- Br1 Ca1 O6 Rh1 in P312, -2.4% isotropic strain within the (0001) plane: CHGNet 0.3.0 (machine-learned potential) average volume per atom 13.0 A^3/atom
- O2 S1 Yb2 in P$\bar{3}$m1, at p = 3 GPa: SevenNet-l3i5 (machine-learned potential) average volume per atom 16.4 A^3/atom
- BaCdSeTe in R3m: PET-MAD-S 1.6 (machine-learned potential) average volume per atom 31.9 A^3/atom
- H2MnO2 in C2/m: rev-vdW-DF2 shortest H–neighbor distance in the first coordination shell 0.980 Å, d$_{max}$ from H to its first coordination shell 0.980 Å
- BaHfSb2O8 in C2/m, +1.5% biaxial strain in the (001) plane: LMBJ (remark: doubtful) electron band mass 0.68 mₑ
- Be2Zn3S5 in R3m, +1.2% uniaxial strain along [0001]: PBEsol strain-induced change in total energy 1.065 meV/atom, stress along the uniaxial loading direction (positive for tension) 1.767 GPa
- Au1 Cu1 P2 Sr2 in P$\bar{6}$m2, same cell size and shape as Sr$_{2}$NiCuP$_{2}$: MS0 density of electronic states g(E) within roughly 0.2 eV on either side of the Fermi level 0.265 states/eV per atom
- C2H10N2OS3W in P21/c: GW (G₀W₀@r2SCAN) theoretical band gap 4.71 eV
- As1 Co2 Mg1 P1 in I4mm: AM05 theoretical band gap 0.00 eV
- Mg2 Sb2 Zn1 in P3m1: PET-MAD-S 1.6 (machine-learned potential) polycrystalline shear modulus in the Voigt-Reuss-Hill approximation 20.19 GPa, E$_{VRH}$ 52.97 GPa, elastic stiffness coefficient c$_{11}$ 86.53 GPa, elastic stiffness coefficient c$_{12}$ 38.09 GPa, elastic stiffness coefficient c$_{13}$ 24.27 GPa, elastic stiffness coefficient c$_{33}$ 78.72 GPa
- Ir4 Sc3 Zn1 in R$\bar{3}$m: PBEsol (remark: doubtful) unit-cell edge length c 21.71 Å
- LaRu12B6 in R-3m: SevenNet-0 (machine-learned potential) lowest q = 0 optical phonon frequency ν$_{opt}$ (minus sign if imaginary) -34.33 cm-1